Computed values

formula  case  method  remark  result
bare Cu2O(111)  surface Cu atom (bonded to O, and to Cl of the adsorbate; 0.6 Å below the adsorbate-free surface's top heavy atom) beside reacted Si2Cl6 (split into Cl4Si2 (on Cu and O) and 2 × Cl (on Cu)), coverage 0.81 per nm²  r²SCAN ΔSCF on r²SCAN+rVV10 geometries  its lab check passed, but had no case like this; another termination may be more stable; the surface is metastable, as it has a lower form; its calibration, in a metal, may not carry over; other products may be lower; less sure for a transition metal in a compound  Cu 2p3/2 BE (vs. E_vac of the adsorbate-free surface, one-point calibration to experiment) 937.40 eV
Cu(111) (clean surface)  surface Cu atom (bonded to 9 Cu, and to La of the adsorbate; level with the adsorbate-free surface's top heavy atom) beside intact adsorbed LaCp3, surface coverage 1.14 nm⁻²  r²SCAN ΔSCF on r²SCAN+rVV10 geometries  its lab check passed, but had no case like this; at best metastable, as a reacted form is lower  E_B(Cu 2p3/2) (E_F = 0, calibrated to one experimental line) 932.72 eV; Cu 2p3/2 binding energy shift relative to the substrate peak -0.09 eV; initial-state Cu 2p3/2 chemical shift referenced to the substrate signal -0.13 eV; final-state component of the Cu 2p3/2 CLS (referenced to the substrate line) 0.04 eV